First-principles data

- Ag2As2S3Te2Se (space group Cm): r2SCAN (remark: doubtful: it includes the strain energy of another functional's geometry) energy of mixing from Ag2As2S3Te3 and Ag2As2S3Se3 in the Cm structure -2.395 meV/atom